According to PBEsol, the (11-20) surface of Ni1 O6 Y2 Zn1 (No. 148) (8.1 Å thick film) has a VBM depth below vacuum of 6.21 eV.